First-principles data

[r2SCAN on HSE06 geometries] alpha-aluminium oxide, Ge dopant on an Al site paired with the O vacancy (Ge(Al)–V(O)), charge -2, spin 1/2, about C1 symmetry, nucleus: O with 3 Al at 1.76 to 1.83 Å, 2.64 Å from the atom with the most spin: ¹⁷O quadrupolar coupling constant C_Q = 2.70 MHz, ∫(ρ↑ − ρ↓) dV over the atom's Voronoi cell = 0.064 electrons
[r2SCAN on HSE06 geometries] α-quartz silicon dioxide (P3221, trigonal), C dopant on a Si site (C(Si)), charge +1, spin 1/2, about C1 symmetry, nucleus: O with 2 Si at 1.60 to 1.62 Å, 2.58 Å from the atom with the most spin: ¹⁷O quadrupolar coupling constant C_Q = -4.93 MHz, ∫(ρ↑ − ρ↓) dV over the atom's Voronoi cell = 0.064 electrons
[PBEsol on HSE06 geometries] HfO2 (Pca21), interstitial O, charge +1, spin 1/2, about C1 symmetry, nucleus: O with 1 O at 1.32 Å and 2 Hf at 2.14 to 2.19 Å, part of the defect and with the most spin (remark: this charge is never the stable one; the electron may be partly the host's own; the sign means little, as η is near 1): ¹⁷O quadrupolar coupling constant C_Q = -13.0 MHz
[r2SCAN on HSE06 geometries] InGaZnO4 (IGZO) (P2/m, monoclinic), Fe dopant on a Ga site (Fe(Ga)), Ga and Zn ordered in rows, charge +1, spin 2, about Cs symmetry, nucleus: O with 1 Fe at 1.81 Å and 3 In at 2.33 to 2.34 Å, 1.81 Å from the atom with the most spin: ¹⁷O quadrupolar coupling constant C_Q = -5.01 MHz, ∫(ρ↑ − ρ↓) dV over the atom's Voronoi cell = 0.050 electrons
[DD-PBE0 on HSE06 geometries] ordered Hf0.5Zr0.5O2 (Pc, monoclinic), Si dopant on a Hf site (Si(Hf)), polar orthorhombic phase, Hf and Zr in alternate (001) planes, charge -1, spin 1/2, about C1 symmetry, nucleus: O with 1 Si at 1.67 Å, 1 Hf at 2.17 Å and 1 Zr at 2.24 Å, 1.67 Å from the atom with the most spin (remark: the sign means little, as η is near 1): ¹⁷O quadrupolar coupling constant C_Q = -3.13 MHz
[DD-PBE0 on HSE06 geometries] zircon-type ZrSiO4, Zr vacancy (V(Zr)), charge +1, spin 1/2, about C1 symmetry, nucleus: O with 1 Si at 1.63 Å and 2 Zr at 2.11 to 2.32 Å, 2.77 Å from the atom with the most spin (remark: the state is in doubt; the sign means little, as η is near 1): ¹⁷O quadrupolar coupling constant C_Q = 2.83 MHz
[DD-PBE0 on HSE06 geometries] ZnO (zinc(II) oxide), Cu dopant on a Zn site (Cu(Zn)), charge +1, spin 1, about C1 symmetry, nucleus: O with 1 Cu at 1.91 Å and 3 Zn at 1.99 to 2.02 Å, 1.91 Å from the atom with the most spin (remark: the sign means little, as η is near 1): ¹⁷O quadrupolar coupling constant C_Q = -1.19 MHz
[r2SCAN on HSE06 geometries] HfSiO4 (hafnium orthosilicate) (I41/amd, tetragonal), Si vacancy (V(Si)), charge -1, spin 1/2, about C1 symmetry, nucleus: O with 1 O at 1.31 Å, part of the defect and with the most spin: ¹⁷O quadrupolar coupling constant C_Q = 18.7 MHz, ∫(ρ↑ − ρ↓) dV over the atom's Voronoi cell = 0.651 electrons
[r2SCAN on HSE06 geometries] MgO (magnesia), O self-interstitial (O(i)), charge -1, spin 1/2, about D3d symmetry, nucleus: O with 6 Mg at 2.00 to 2.25 Å, 2.47 Å from the atom with the most spin, mean of 6 alike (remark: this charge is never the stable one): ¹⁷O quadrupolar coupling constant C_Q = 1.77 MHz, ∫(ρ↑ − ρ↓) dV over the atom's Voronoi cell = 0.014 electrons
[r2SCAN on HSE06 geometries] β-gallia (C2/m, monoclinic), Ga self-interstitial (Ga(i)), charge +2, spin 1/2, about Cs symmetry, nucleus: O with 3 Ga at 1.85 to 1.98 Å, 2.94 Å from the atom with the most spin, mean of 2 alike (remark: this charge is never the stable one): ¹⁷O quadrupolar coupling constant C_Q = 5.71 MHz, ∫(ρ↑ − ρ↓) dV over the atom's Voronoi cell = 0.085 electrons
[r2SCAN on HSE06 geometries] monoclinic ZrO2 (P21/c), interstitial C, charge +1, spin 1/2, about C1 symmetry, nucleus: O with 1 C at 1.40 Å and 3 Zr at 2.18 to 2.35 Å, 1.4 Å from the atom with the most spin (remark: this charge is never the stable one): ¹⁷O quadrupolar coupling constant C_Q = -6.66 MHz, ∫(ρ↑ − ρ↓) dV over the atom's Voronoi cell = 0.085 electrons
[r2SCAN on HSE06 geometries] rutile titania, H interstitial (H(i)), charge 0, spin 1/2, about C1 symmetry, nucleus: O with 3 Ti at 1.89 to 2.05 Å, 2.05 Å from the atom with the most spin (remark: the sign means little, as η is near 1): ¹⁷O quadrupolar coupling constant C_Q = 1.30 MHz